According to HSE06, a carbon interstitial defect complexed with a substitutional platinum impurity in Si (charge -1, spin 1/2, about Cs symmetry, nucleus: Si with 4 Si at 2.34 to 2.36 Å, 3.24 Å from the atom with the most spin, mean of 2 alike) (remark: the isotropic part lacks core polarization) has a smallest-magnitude principal value of the ²⁹Si hyperfine tensor of -34.3 MHz, a ²⁹Si A-tensor principal component of second-largest magnitude of -35.3 MHz and a largest-magnitude principal component of A(²⁹Si) of -46.7 MHz.